Computed values

According to r2SCAN, Ca5Mg2Ni2 in Cmce has a nickel 3d occupation number per atom of 9.1 and a nickel 3d band centre (filled states only, Fermi level at zero) of -1.47 eV.